Formula, System, Method, Remark, Result
the reaction CHCHCCHCO* → CHCHCCHC* + O* on Ir(100), -, RPBE//rev-vdW-DF2, not checked against measurements, ΔEr (each adsorbed species calculated separately) 0.39 eV
the reaction Al(N(CH3)3)* → Al* + N(CH3)3* on Al/Cu-terminated η2-CuAl(001) (axes b < c < a), -, r²SCAN+rVV10//rev-vdW-DF2, this method puts whole depositions too far uphill, ΔEr (each adsorbed species calculated separately) -0.11 eV
"cleavage of cyclo[CH(SiCl2)CHCHCHCH]* to cyclo[CH(SiCl)CHCHCHCH]* + Cl* on C49-TiSi2(021), Si termination, with axis lengths a < c < b", -, optB88-vdW//rev-vdW-DF2, not checked against measurements, ΔEr (each adsorbed species calculated separately) -0.58 eV
reaction Ru(acac)2(CO)2* + H* → Ru(acac)(CO)2* + Hacac* on Al-terminated RuAl(100), "Hacac: acetylacetone (enol), acac: acetylacetonate", r²SCAN+rVV10//rev-vdW-DF2, this method puts whole depositions too far uphill, ΔEr (each adsorbed species calculated separately) -1.62 eV
"EtCp ligand dissociation, Al(N(CH3)2)2(EtCp)* → Al(N(CH3)2)2* + (EtCp)*, on the Al-terminated NiAl(100) surface", -, rev-vdW-DF2, "this method puts whole depositions too far uphill; an adsorbate's ring lies on the surface, and has nearly left its metal", ΔEr (each adsorbed species calculated separately) -0.54 eV
the reaction CH3N(CH2)CHCH(O)N(CH3)CH3* → CH3N(CH)CHCH(O)N(CH3)CH3* + H* on Co(0001), -, rev-vdW-DF2, not checked against measurements, ΔEr (each adsorbed species calculated separately) -0.24 eV
reaction Rh(EtCp)(chd)* + H* → Rh(chd)* + EtCpH* on Rh(100), "EtCpH: 1-ethylcyclopentadiene, chd: 1,3-cyclohexadiene", r²SCAN+rVV10//rev-vdW-DF2, this method puts whole depositions too far uphill, ΔEr (each adsorbed species calculated separately) -2.25 eV
α-cristobalite SiO2(101) with 4.9 single silanols per nm², "reaction O-Ga(NMe2)2* + NH3 → O-Ga(NH2)(NMe2)* + HNMe2 (co-reactant's ligand exchange; following O-H* + Ga(NMe2)3 → O-Ga(NMe2)2* + HNMe2; the grafted Ga is bonded to one O and one OH of the surface), 1.63 nm² cell", HSE06-D3(BJ)//r²SCAN+rVV10 with a ωB97M-V cluster correction, not checked against measurements, "reaction energy from separated reactants to separated products 0.56 eV; reaction energy ΔEr before product desorption, referenced to the separated reactants -0.87 eV; E_des of the gas-phase product 1.42 eV"
reaction cod* → cyclo[CCH2CH2CHCHCH2CH2CH]* + H* on Al/Cu-terminated θ-CuAl2(101), "cod: 1,5-cyclooctadiene", RPBE//rev-vdW-DF2, not checked against measurements, ΔEr (each adsorbed species calculated separately) 0.01 eV
"elementary step SiH2Cl2* → SiH2Cl* + Cl* on NiSi(111) (Ni/Si termination, CH2CHCH2 precoverage 1.7 nm⁻²)", 1.16 nm² surface supercell, rev-vdW-DF2, not checked against measurements, ΔEr (each adsorbed species calculated separately) -1.41 eV
elementary step AlH2(acac)(ads) → AlH(acac)(ads) + H(ads) on Pt(111), acac: acetylacetonate, optB88-vdW//rev-vdW-DF2, this method puts whole depositions too far uphill; a pose with a barely broken bond is lower, ΔEr (each adsorbed species calculated separately) -2.68 eV
the reaction Sc(MeCp)3* → Sc(cyclo[C(CH2)CHCHCHCH])(MeCp)2* + H* on Sc/Si-terminated ScSi(010) (axes c < a < b), -, RPBE//rev-vdW-DF2, "this method puts whole depositions too far uphill; an adsorbed state has a lower form, perhaps behind a barrier; an adsorbate's ring lies on the surface, and has nearly left its metal", ΔEr (each adsorbed species calculated separately) -0.58 eV
"Langmuir–Hinshelwood step Si3H8* + Br* → SiH3SiH2SiH2* + HBr* on Br-precovered (7.9 Br per nm²), Si-terminated TaSi2(10-12)", 1.53 nm² surface supercell, optB88-vdW//rev-vdW-DF2, "not checked against measurements; the surface itself rearranges; an adsorbed state may be short-lived; it may split as it lands; the layer rearranges into a higher form than its reference, and a lower one may exist; the layer has a lower arrangement that the search missed; may include a further rebuilding of the surface", ΔEr (each adsorbed species calculated separately) 0.12 eV
a-Si3N4 surface model with 4.3 NH2 sites and 4.3 NH sites per nm², "etch step (*N)2(*NH)Si(NH2) + HCl(g) → (*N)(*NH)SiCl(NH2) + *NH (HCl breaking the Si-N back bond (to *N)), at the silicon atom originally bound to nitrogen at 1.71, 1.71, 1.81 and 1.85 Å, with the 1.85 Å bond being cleaved, 1.16 nm² slab model", r²SCAN+rVV10, "not checked against measurements; its edge-sharing tetrahedra may be unusually reactive; one patch of a glass that a learned potential made; one site of one small amorphous model; the surface is metastable, as it has a lower form", reaction energy from separated reactants to product -1.81 eV
reaction Hf(CH3O)(MeCp)(CH3)* → Hf(CH3O)(CH3)* + (MeCp)* on Si-terminated HfSi(210) (axes b < c < a), -, r²SCAN+rVV10//rev-vdW-DF2, this method puts whole depositions too far uphill, ΔEr (each adsorbed species calculated separately) 1.24 eV
NH3* + F* → NH2* + HF* on Al-terminated Ni2Al3(10-11), -, RPBE//rev-vdW-DF2, not checked against measurements, ΔEr (each adsorbed species calculated separately) 1.20 eV
(110) ZnF2 with one additional ZnF2 unit, "ligand transfer F* + AlCl(CH3)2 → CH3* + AlFCl(CH3), which hands CH3 to the added Zn atom (originally bonded to 5 F), surface unit cell of 1.65 nm²", r²SCAN+rVV10, not checked against measurements; a surface atom is also pulled from its site, reaction energy from the most stable bound state found to the separated products 2.78 eV
the reaction CH3OH* → CH2OH* + H* on Mo(110) precovered with 8.9 Cl per nm², 1.12 nm² cell, r²SCAN+rVV10//rev-vdW-DF2, "not checked against measurements; the layer rearranges into a higher form than its reference, and a lower one may exist", ΔEr (each adsorbed species calculated separately) 0.88 eV
the reaction Si2H6* → SiH3SiH2* + H* on Si-terminated tetragonal WSi2(112) precovered with 12.9 O per nm², 1.24 nm² cell, optB88-vdW//rev-vdW-DF2, not checked against measurements; the surface itself rearranges; may include a further rebuilding of the surface, ΔEr (each adsorbed species calculated separately) -0.14 eV
surface reaction H2* + Br* → HBr* + H* on the Si-terminated Mo5Si3(110) surface, -, RPBE//rev-vdW-DF2, not checked against measurements, ΔEr (each adsorbed species calculated separately) 0.95 eV
reaction Rh(CH2CHCH)* → Rh* + CH2CHCH* on Al/Rh-terminated RhAl(110) precovered with 11.9 Al per nm², 1.01 nm² surface supercell, r²SCAN+rVV10//rev-vdW-DF2, this method puts whole depositions too far uphill, ΔEr (each adsorbed species calculated separately) -0.63 eV
otherwise adsorbate-free Ge(001)-(2×1), "reaction PCl2* → PCl* + Cl* (decomposition of an adsorbed fragment; the group's Cl moves to a surface Ge atom that is two bonds from its site, and its P atom bonds to a surface Ge atom that is bonded to its site) at neighbouring atoms of two dimers in one row (Ge-PCl2 and Ge-Cl), surface cell area 2.56 nm²", HSE06-D3(BJ)//r²SCAN+rVV10, not checked against measurements, reaction energy -0.43 eV
MgF2(110), "ligand transfer F* + SiBr4 → Br* + SiFBr3, which hands Br to a top Mg atom (originally bonded to 5 F), surface unit cell of 1.58 nm²", ωB97M-V//r²SCAN+rVV10, not checked against measurements; the ligand ends on another atom, reaction energy from the most stable bound state found to the separated products 1.00 eV
the reaction N2O* → N2* + O* on Ru(0001) precovered with 1.3 PhEt per nm², "1.59 nm² cell, PhEt: ethylbenzene", RPBE//rev-vdW-DF2, not checked against measurements, ΔEr (each adsorbed species calculated separately) -2.87 eV
"Si(110), with one H on each top Si atom", "etch step (*Si)(*SiH)2Si• + ClF3(g) → (*Si)(*SiH)2SiF + ClF2(g) (the dangling bond taking F from ClF3), 1.25 nm² cell", HSE06-D3(BJ)//r²SCAN+rVV10, not checked against measurements; other bonds change too, reaction energy before product desorption (relative to isolated reactants) -6.30 eV
hydroxylated β-Ga2O3(010) with 5.8 terminal and 5.8 bridging OH per nm², "etch step *Ga + *OH + HF(g) + NH3(g) → *Ga-F + H2O(g) + NH3(g) (HF turning OH into H2O, with NH3 as the proton's relay), 1.37 nm² supercell", HSE06-D3(BJ)//r²SCAN+rVV10, not checked against measurements, reaction energy from separated reactants to separated products 0.12 eV; reaction energy ΔE at the most favourable site found (isolated reactants to isolated products) -0.38 eV; reaction energy before product desorption (relative to isolated reactants) -1.91 eV
reaction H2* + Cl* → HCl* + H* on Si-terminated MnP-type RhSi(011) (axes b < a < c) precovered with 8.8 Cl per nm², 1.58 nm² surface supercell, optB88-vdW//rev-vdW-DF2, not checked against measurements, ΔEr (each adsorbed species calculated separately) 0.06 eV
bare (110) surface of rutile SnO2, "ligand transfer O* + NbCl5 → O-NbCl4* + Cl*, which hands Cl to a top Sn atom (originally bonded to 5 O), surface unit cell of 1.29 nm²", r²SCAN+rVV10, not checked against measurements; sensitive to the slab's thickness, reaction energy from the separated reactants to the product -3.03 eV
"surface reaction SiH2_ads → SiH_ads + H_ads on Ti5Si3(0001), Si/Ti termination", -, RPBE//rev-vdW-DF2, not checked against measurements; the program warned about an electronic state, ΔEr (each adsorbed species calculated separately) -0.80 eV